Computed values

TaNbS4, sheet; DFT-LDA (remark: doubtful: it includes the strain energy of another functional's geometry); ΔE_mix vs. isostructural 2D TaS2 and 2D NbS2: -1.797 meV atom⁻¹